Calculated properties

At the r2SCAN meta-GGA level, Re substituting for Ga (Re_Ga) in gallium nitride (remark: the spin is unsure) shows a m_loc(Re), q = +2, PAW-sphere projection of 1.49 μB and a m_loc(Re), q = +1, PAW-sphere projection of 0.80 μB.
At the r2SCAN meta-GGA level, Re on Zr's site in ZrO2 (space group P42/nmc) (remark: the spin is unsure) shows a m_loc(Re), q = +1, PAW-sphere projection of 1.60 μB and a m_loc(Re), q = 0, PAW-sphere projection of 0.84 μB.
At the r2SCAN meta-GGA level, Re on Sn's site in rutile SnO2 (space group P42/mnm) (remark: the spin is unsure) shows a m_loc(Re), q = 0, PAW-sphere projection of 2.51 μB.